According to r2SCAN shifted to the HSE06 gap, LaZr2F11 (lanthanum zirconium fluoride) [No. 72] has a static index of refraction (electronic only) of 1.50, an ε∞ of 2.25, an optical constant n at 589 nm of 1.51, a Δn(λ → ∞) of 0.012, a double refraction for 589 nm light of 0.012 and a Vd of 78.

At the r²SCAN level, ordered TiGe0.5Si0.5 [No. 38] shows a cell volume per atom of 15 Å3/atom.

According to r²SCAN, Na3CeCr2Se6 (sodium cerium chromium selenide) [No. 12] has a Ce 5d contribution to N(EF) in states per eV per Ce atom of 0.012, a Ce 4f contribution to N(EF) in states per eV per Ce atom of 2.86, a Cr 3d contribution to N(EF) in states per eV per Cr atom of 0.10 and a Se 4p contribution to N(EF) in states per eV per Se atom of 0.015.

At the HSE06 level, BaMnCm2S5 [I4/mcm] shows a theoretical minimum direct energy gap of 2.29 eV and a theoretical band gap with SOC of 2.25 eV.

At the r2SCAN+U level, Sr2PbPuO6 (strontium lead plutonium oxide) [No. 14] shows a number of 5f electrons per plutonium atom in filled states of 4.7, a plutonium 5f band centre (filled states only, valence band top at zero) of -2.10 eV, a number of 2p electrons per oxygen atom in filled states of 4.8 and an oxygen 2p band centre (filled states only, valence band top at zero) of -2.66 eV.

At the r²SCAN level, the 193Ir Mössbauer spectrum of Y3IrAl3SnGe [P-6] shows an Ir isomer shift relative to Ir metal of 0.74 mm/s.

According to r²SCAN, La2Ru5B4 (lanthanum ruthenium boride) [No. 69] has a 11 component of the elastic stiffness tensor in Voigt notation of 309 GPa, a 12 component of the elastic stiffness tensor in Voigt notation of 138 GPa, a 13 component of the elastic stiffness tensor in Voigt notation of 87.4 GPa, a 22 component of the elastic stiffness tensor in Voigt notation of 260 GPa, a 23 component of the elastic stiffness tensor in Voigt notation of 144 GPa and a 33 component of the elastic stiffness tensor in Voigt notation of 306 GPa.

At the r²SCAN level, trigonal sodium uranyl tricarbonate shows a basal-plane hole effective mass of 44 m_0.

According to r²SCAN, CaAuP [P63/mmc] has an average Ca Bader charge of 1.48 e, an average Au Bader charge of -0.67 e and an average P Bader charge of -0.81 e.

According to r²SCAN, ZrCoRuSi2 (zirconium cobalt ruthenium silicide) [No. 119] has a number of 4d electrons per zirconium atom in filled states of 2.9, a zirconium 4d band centre (filled states only, Fermi level at zero) of -2.60 eV, a number of 3d electrons per cobalt atom in filled states of 8.0, a cobalt 3d band centre (filled states only, Fermi level at zero) of -1.84 eV, a number of 4d electrons per ruthenium atom in filled states of 7.6 and a ruthenium 4d band centre (filled states only, Fermi level at zero) of -3.03 eV.

At the r2SCAN+rVV10 level, Sc2BiTe (scandium bismuth telluride) [No. 57] shows a 44 component of the elastic stiffness tensor in Voigt notation of 61.3 GPa, a 55 component of the elastic stiffness tensor in Voigt notation of 60.7 GPa and a 66 component of the elastic stiffness tensor in Voigt notation of 31.3 GPa.

According to r²SCAN, MnPt2Zn2 [Cmmm] has a shortest Zn–Zn bond length of 2.43 Å, a Mn–Zn nearest-neighbor distance of 2.64 Å and a Pt–Zn nearest-neighbor distance of 2.64 Å.